A neutral hafnium antisite on the niobium site (site 1 of 2) in Hf2ZrNb2S10 (P1, #1) (30-atom simulation cell, with respect to the elemental phases) was studied in PBEsol (remark: doubtful: it includes the strain energy of another functional's geometry), where its defect formation energy equals -1.68 eV.
A neutral bismuth vacancy in Bi2O2Se (I4/mmm, #139) (25-atom simulation cell, with respect to the elemental phases) was studied in PET-OMat-S (machine-learned potential), where its defect formation energy equals 3.89 eV.
Within PBE+D3(BJ), a neutral S interstitial in SnPtS4 (P2/m) (24-atom cell, from the pure elements) is found to have a defect formation energy of 1.90 eV.
Within r²SCAN, a neutral titanium vacancy in ordered Zr0.5Ti0.5Si2 (Amm2, #38) (30-atom simulation cell, with respect to the elemental phases) is found to have a defect formation energy of 3.03 eV.